DFT results

HSE06 hybrid DFT run on wurtzite zinc oxide, zinc monovacancy (V_Zn), charge -1, spin 1/2, about Cs symmetry, nucleus: Zn with 4 O at 1.89 to 2.02 Å, 5.18 Å from the atom with the most spin, mean of 2 alike finished: quadrupole coupling eQVzz/h of ⁶⁷Zn = -17.3 MHz, field-gradient asymmetry η = 0.28, net spin on the atom (in its Voronoi cell) = 0.001 electrons, net d spin on the atom (in its PAW sphere) = 0.001 electrons
PBEsol on HSE06 geometries run on InGaZnO4 (IGZO) in P2/m, monoclinic, oxygen self-interstitial (O_i), Ga and Zn ordered in rows, charge -1, spin 1/2, about Cs symmetry, nucleus: Zn with 5 O at 1.96 to 2.15 Å, 1.96 Å from the atom with the most spin, mean of 2 alike (remark: this charge is never the stable one; the state is in doubt) finished: quadrupole coupling eQVzz/h of ⁶⁷Zn = -17.2 MHz, net spin on the atom (in its Voronoi cell) = 0.001 electrons